r2SCAN0 gives Cs2Mg2Zn6As3P3 in C2 (remark: doubtful: it includes the strain energy of another functional's geometry) an energy of mixing ΔE_mix (reference states: CsMgZn3As3 and CsMgZn3P3, both in space group Pmm2) of 2.682 meV per atom.